Calculated properties

CuCoS<sub>2</sub> [P2<sub>1</sub>/m, No. 11] by DFT-r2SCAN (remark: doubtful) => m<sub>e</sub>* 0.49 m₀
Mg<sub>3</sub>Zn<sub>4</sub>Se<sub>7</sub> [R3m, No. 160], aluminum incorporated on the zinc sublattice (site 3 of 4), with 25% aluminum by DFT-r2SCAN => a 4.161 angstrom, lattice parameter c 69.11 angstrom, mean dopant–neighbour distance over the 4 closest atoms 2.471 angstrom, lattice volume change on a per-atom basis 1.983 %
Ti<sub>2</sub>CoIn [C2/m, No. 12] by WC => D(E) averaged from about 0.2 eV below to about 0.2 eV above E<sub>F</sub> 0.879 states/eV per atom
TiW<sub>2</sub>Al<sub>5</sub> [P4/mmm, No. 123] by DFT-PBEsol => D(E) averaged from about 0.4 eV below to about 0.4 eV above E<sub>F</sub> 0.627 states/eV per atom